Simulation summary

## Ba₂Rh₂Zn (C2/c, monoclinic)
mBEEF results
remark: doubtful: it includes the strain energy of another functional's geometry
total-energy difference E − E_R3̄m: 70.35 meV/atom

## NbPt (P2/m, monoclinic), using the NbRh cell parameters
DFT (PBEsol) results
calculated Eg: 0.00 eV
observed: unstrained NbPt (phase not stated): band gap 0 eV (a metal, no gap)

## Ta2Nb2Ru5Co (P-1)
PET-OMat-S (machine-learned potential) results
heat of formation: -0.23 eV atom⁻¹

## BaYNaTe₃ (Cmcm, orthorhombic)
AM05 results
calculated Eg: 0.90 eV

## Co₂PtPd (P4/mmm, tetragonal), magnetic ordering: ferromagnetic
DFT-LDA results
net magnetic moment μ: 1.08 μB per atom

## FeRh₂S₄ (P1̄, triclinic)
DFT-LDA results
density of states N(E) averaged over approximately EF ± 0.4 eV: 0.598 states/eV per atom
highest spin moment of any atom: 0.877 μ_B

## Ba₂PVN₄ (P4mm, tetragonal)
r2SCAN meta-GGA results
density of states N(E) averaged over approximately EF ± 0.2 eV: 0.189 states/eV per atom
electron spin polarization in an energy window around EF: 39.85 %
highest spin moment of any atom: 1.021 μ_B

## Au6CdBi (Pmm2)
DFT (PBEsol) results
atomic volume: 18.7 Å3/atom

## CuZnHgBTe4 (I-4)
r2SCAN meta-GGA results
heat of formation: -0.13 eV atom⁻¹

## C₆H₁₇SbN₂O₅ (P1̄, triclinic), using the C₆H₁₇AsN₂O₅ cell parameters
HSE06+D3 results
calculated direct band gap: 4.211 eV

## WBO4 (I-4)
WC results
atomic volume: 15.6 Å3/atom

## Ba₂Cu₂Cd₂Te₅ (P1, triclinic), P1 ordering, 56% unlike pairs
SevenNet-l3i5 (machine-learned potential) results
heat of formation: -0.78 eV atom⁻¹